Simulation summary

| crystal | case | method | remark | log10 of the equilibrium fractional coverage by the intact molecule, ignoring reactions (250 °C) |
|---|---|---|---|---|
| amorphous Al2O3 with 7.2 OH per nm² | pinacolborane adsorbed, 1.11 nm² cell, gas at 10 Pa | transition-state theory on ωB97M-V//r2SCAN+rVV10 | not checked against measurements; includes a surface proton's move; one patch of a glass that a learned potential made; the slab has a lower form | -1.9 |